Computed values

When Pd substituting for Pt in Sr6PtNi [P-31c] (1 in 4) is calculated with r2SCAN+rVV10, the mean density of states in a window of roughly ±0.4 eV centred on E_F is 0.636 states/eV per atom. We ran PBEsol on Ti substituting for W in WRh6Sn [P4/mmm] (1 in 4) and found that its mean density of states in a window of roughly ±0.4 eV centred on E_F is 0.738 states/eV per atom.